Computed values

film of Ba3SiO5(112) on PbTi3O7(100) by r2SCAN+rVV10 with HSE06 band edges → valence offset (film less substrate) 0.66 eV, conduction offset (film less substrate) 2.31 eV